DFT results

## near-interfacial V_O defect with one S atom added, a-HfO2 on a-InGaZn4O7, d_int = 0.2 Å (in a-HfO2, from interface #1)
HISS results
remark: one site in one model; a metastable level in HSE06; includes a wider rearrangement of the stack; the same calculation in HSE06 missed its lab check
(+3/+2) charge transition level above the a-InGaZn4O7 VBM: 2.26 eV
(+1/0) charge transition level above the a-InGaZn4O7 VBM: 1.91 eV

## an O vacancy with added NH near the interface of amorphous Al2O3 on amorphous InGaZn4O7, 0.2 Å into the amorphous Al2O3 from interface 1
TASK results
remark: one site in one model; one charge is only metastable; the glass itself may hold the carrier; the passivant doesn't stay bonded at the defect; the same calculation in HSE06 missed its lab check
(+2/+1) charge transition level above the a-InGaZn4O7 VBM: -0.39 eV
(+2/0) charge transition level above the a-InGaZn4O7 VBM: -0.06 eV
(0/-2) charge transition level above the a-InGaZn4O7 VBM: 2.79 eV